Q: What does PET-OMat-S (machine-learned potential) give for Heusler NbCo2Al (+3% shear deformation between [001] and [110])?
A: The frequency of the lowest Γ-point optical mode (negative values denote imaginary frequencies) is 194.7 1/cm.

Task: estimate the r2SCAN+rVV10 result for tetragonal In4GeS3 [I4/mmm] (ε_[100] = -1%, uniaxial).
Answer: N(E) within ~0.2 eV of EF 0.249 states/eV per atom

Task: estimate the HSE06 result for Cd2SSe [Pmc21].
Answer: calculated minimum direct band gap 1.831 eV

Q: What does DD-PBE0 give for tetragonal Be2Hg2ZnS5 [I-4m2] (ε_[110] = -2.4%, uniaxial)?
A: The calculated minimum direct band gap is 1.992 eV.

Task: estimate the HSE06 result for orthorhombic Cs2PdSe2 [Immm].
Answer: calculated minimum direct band gap 2.375 eV and hole effective mass (harmonic mean over directions) 0.922 m0

Task: estimate the LDA result for rhombohedral CsKYInCl6 [R3] (remark: doubtful: it includes the strain energy of another functional's geometry).
Answer: formation enthalpy -2.03 eV per atom

Task: estimate the PBEsol result for chalcopyrite AgAlS2.
Answer: formation enthalpy -0.77 eV per atom

Q: What does r2SCAN give for orthorhombic Ca2La2Ir3RuSn4 [Fmm2]?
A: The V/N is 24.2 Å³/atom.

Q: What does r2SCAN give for rhombohedral CuSiAsTe [R3m] (remark: without LO-TO splitting)?
A: The highest-frequency Γ mode without LO–TO splitting is 366 1/cm.

Task: estimate the OFR2 result for tetragonal Mg4LaCd [P4/mmm].
Answer: formation enthalpy -0.08 eV per atom

Task: estimate the PBEsol result for tetragonal MoRuCu [I4mm] (at the lattice parameters of TaRuCu).
Answer: resistivity–mean free path product in the basal plane 9.980 10⁻¹⁶ Ω m² and ρλ product along [001] 12.88 10⁻¹⁶ Ω m²

Q: What does PBEsol give for orthorhombic Mg2TiO4 [Imma]?
A: The V/N is 10.7 Å³/atom.